Computed values

Calculations on (La, Al) co-substituted perovskite SrTiO3 (2 La on Sr sites and 2 Al on Ti sites per 8 formula units) (one quasi-random cell, stress-free) with LDA (remark: not checked against measurements) yield an E − 0.75 E(perovskite SrTiO3) − 0.25 E(perovskite LaAlO3) of 25.3 meV per formula unit. With r2SCAN+rVV10, we obtain for a superlattice of alternating (110) layers of perovskite SrTiO3 and LaAlO3 (3 and 1 cation planes in turn, stress-free) (remark: not checked against measurements) an E − 0.75 E(perovskite SrTiO3) − 0.25 E(perovskite LaAlO3) of 38.3 meV per formula unit.